Calculated properties

m-hafnia, complex formed by an O vacancy defect and substitutional Mg on the Hf site (v_O–Mg_Hf), charge +1, spin 1/2, on the O site with 3 Hf at a mean 2.08 Å, about C1 symmetry, nucleus: Hf with 7 O at 2.04 to 2.28 Å, 2.28 Å from the atom with the most spin / DD-PBE0 on HSE06 geometries (remark: this charge is never the stable one; the isotropic part lacks core polarization) / isotropic ¹⁷⁷Hf hyperfine coupling a -15.5 MHz / axial ¹⁷⁷Hf hyperfine coupling b (A∥ = a + 2b) -0.24 MHz